{"formula": "CuBaSeF", "sg": "No. 129", "xc": "PET-OMat-S (machine-learned potential)", "atomic volume [Å^3/atom]": 21}
{"formula": "Ta3Ni4", "sg": "I4/mmm", "case": "-2% uniaxial strain along [100]", "xc": "TM", "density of states within about 0.2 eV of the Fermi energy [states/eV per atom]": 0.508}
{"formula": "ZnNaRbSe2", "sg": "No. 15", "case": "on the lattice of RbNaZnS2", "xc": "hybrid DFT (HSE06)", "mean nearest-neighbour (NN) spacing [angstrom]": 2.647, "mean Se-site bond distance (CN = 2) [angstrom]": 2.449}
{"formula": "RbVS2O8", "sg": "C2/m", "xc": "DFT-PBEsol", "E_form [eV per atom]": -1.8}